Calculated properties

Task: estimate the GGA-PBEsol result for the band of the torsion of OH bonded to Si (2 modes per cell) at the reacting site before the step Zr-O-H* + HfCl4 → Zr-O-HfCl3* + HCl (earlier: ZrCl4 binds at O-H and loses Cl as HCl, then H2O replaces the grafted group's Cl with OH, releasing HCl (three times)) on hydroxylated (101) face of α-cristobalite SiO₂ with 4.9 OH nm⁻² present as single silanols (lateral cell size 1.6 nm²) (remark: such values missed their lab check in r2SCAN+rVV10).
Answer: intensity-weighted mean harmonic frequency 862 cm⁻¹